We ran DFT (PBEsol) on the aluminum germanide Al₈Ge [I4/mmm] (remark: doubtful) and found that its density of states N(E) averaged over approximately E_F ± 0.4 eV is 0.445 states/eV per atom. We ran DFT (r2SCAN) on Au2InBi [P-6m2] and found that its calculated density is 12.38 g/cm³, its average nearest-neighbor distance is 2.833 angstrom, its average distance from Bi to its 6 nearest neighbors is 2.944 angstrom and its average distance from In to its 6 nearest neighbors is 2.913 angstrom. We ran DFT (PBEsol) on a neutral vacant Cr site in lithium chromium fluoride Li₂CrF₆ [P4₂/mnm] (36 atoms per supercell) and found that its total spin moment per cell is 4 μB and its highest spin moment of any atom is 1.348 μB. We ran DFT (r2SCAN) on intermetallic FeCo₅Al₄ (110) [P4/mmm] (film 4.0 angstroms in thickness) and found that its total magnetic moment per atom is 1.0 μB per atom. When the (11-20) surface of PbVAsO6 [P312] (5.0 Å film) is calculated with DFT-LDA, the ionisation energy is 8.1 eV. When In₈AlGaP₄Sb₆ [C2] is calculated with OFR2 (remark: doubtful: it includes the strain energy of another functional's geometry), the energy relative to the composition-weighted average of In₄AlP₂Sb₃ and In₄GaP₂Sb₃ in their Imm2 forms is 0.456 meV/atom. We ran DFT (PBEsol) on Hf₄In₂BN (10-10) [P-3m1] (film 5.8 angstroms in thickness) and found that its density of states N(E) averaged over approximately E_F ± 0.2 eV is 0.814 states/eV per atom. When Pd incorporated on the Al sublattice in V₂AlC MAX phase (1 of 8 replaced) is calculated with hybrid DFT (HSE06), the density of states N(E) averaged over approximately E_F ± 0.4 eV is 0.438 states/eV per atom. We ran HISS on the (110) surface of strontium palladium germanide Sr₃Pd₂Ge₄ [C2/m] (film 7.8 angstroms in thickness) and found that its density of states N(E) averaged over approximately E_F ± 0.2 eV is 0.389 states/eV per atom. When the hafnium germanide Hf₂Ge [I4/mcm] is calculated with HISS, the density of states N(E) averaged over approximately E_F ± 0.4 eV is 0.273 states/eV per atom. When the (001) surface of titanium zinc nitride Ti₂ZnN [Cmcm] (film 6.2 angstroms in thickness) is calculated with DFT (r2SCAN), the surface energy is 1.8 J m-2. We ran hybrid DFT (HSE06) on the (110) surface of Y5Ru4Ga [P4/mmm] (9.6 Å film) and found that its work function φ is 3.5 eV.